Calculated properties

At the DFT-PBEsol level, the solute Pd on the (111) surface of copper (Cu) (space group Fm$\bar{3}$m) (unreconstructed vicinal (557), A-type steps, 12.4 Å terraces, Pd substituting for a step-edge Cu atom, one per 7.6 Å of step length) (remark: converged only to about 0.04 eV) shows a work-function shift Δφ with respect to the clean surface of 0.06 eV.